Ni11Sc3Si4 (space group P63/mmc) was studied in r²SCAN (remark: metallic, and in good metals electrons carry most of the heat), where its K/G equals 2.29, its longitudinal wave velocity equals 6.48 km/s, its shear sound velocity equals 3.40 km/s, its Debye velocity equals 3.81 km/s, its Debye temperature equals 490 K and its glass limit of κ_lat equals 1.4 W m-1 K-1.
Cs2PaUSe6 (space group Fm-3m) was studied in r2SCAN+rVV10, where its largest sphere-integrated spin magnetic moment equals 1.30 Bohr magnetons.
C8H12Br2O (space group P-1) was studied in r2SCAN+rVV10, where its elastic modulus c44 equals 6.7 GPa, its elastic modulus c55 equals 4.6 GPa, its elastic modulus c66 equals 9.3 GPa, its elastic modulus c14 equals -1.2 GPa, its elastic modulus c15 equals 0.9 GPa and its elastic modulus c16 equals -2.6 GPa.
Ga3NiNb2 (space group P63/mmc) was studied in r²SCAN, where its heat of formation equals -0.5 eV/atom.
Within r²SCAN, AlMn8Hf3 (space group P3m1) is found to have a total magnetic moment per atom of 0.0 Bohr magnetons per atom.
Within r²SCAN, TaBiO4 (space group Pnc2) is found to have a m*h,a of 1.1 mₑ, a mh* (∥ b) of 2.6 mₑ and an effective hole mass along the crystallographic c axis of 3.2 mₑ.
ScRhSi3 (space group Cmmm) was studied in r²SCAN, where its V/N equals 16 Å³ per atom.
Hg5TlBr11 (space group C2/m) was studied in r2SCAN+rVV10, where its average Bader volume of Tl equals 33.4 Å³, its average Bader volume of Hg equals 23.5 Å³ and its average Bader volume of Br equals 34.1 Å³.